First-principles data

formula	symmetry	system	method	result
Mg3SeTe2	Cmc21	-	r2SCAN+rVV10	theoretical band gap 3.12 eV
AgCuGaInTe4	I-4	-	r2SCAN	formation energy -0.36 eV/atom
CuGaMnS3	Cm	-	r2SCAN+rVV10	largest atomic magnetic moment 4.09 μB; saturation magnetization 0.00 T; energy advantage of parallel spin alignment over the best alternative arrangement -70 meV per magnetic atom
ordered Ag2Ge0.75Si0.25SeS2	Cm	-	r2SCANh	theoretical band gap 1.60 eV
HfO6Si2	C2/c	-	r2SCAN+rVV10	elongation of the equilibrium crystal shape 1.19; Wulff shape flatness 1.03; area fraction of the dominant facet family in the Wulff shape 43 %; mean surface energy of the equilibrium morphology 1.22 J/m^2; nanoparticle formation energy (size 5 nm) -3.163 eV/atom; Wulff shape sphericity Ψ 0.874
AsPd4Si	Pnma	-	r2SCAN	bulk modulus K 162 GPa
Hf3N4Y	P63/mmc	-	the RPA on formation and cohesion (on r2SCAN's orbitals)	formation energy from exact exchange plus RPA correlation (EXX+RPA) -1.81 eV/atom; RPA cohesive energy 7.11 eV/atom
scandium oxysulfide	P63/mmc	(0001) surface plane	r2SCAN	γ_surf 0.98 J/m^2